Calculated properties

crystal  symmetry  system  functional  computed band-gap energy [eV]  experiment
ScCoC2  -  slab model of the (100) surface, ≈12 Å thick, Co → Ir substitution at the outermost Co sites  DFT (PBEsol)  0.00  -
La4InGa2  R-3m  (10-11) surface, 13.4 Å film  hybrid DFT (HSE06)  0.00  -
Ba4Li3AgCu4As8  #121  -  hybrid DFT (HSE06)  0.00  -
Hf4Mn2Ir4NiPtAl4  I-42m  -  hybrid DFT (HSE06)  0.00  -
2H-AlN  -  -  PBE0  6.35  band gap 5.9 eV
Cs2K2CdP2(11-20) surface  #166  5.8 Å thin film  hybrid DFT (HSE06)  0.97  -
FeCo4Ni4(001) surface  #139  6.9 Å thin film  DFT (r2SCAN)  0.00  -
WCrB  #62  -  hybrid DFT (HSE06)  0.00  -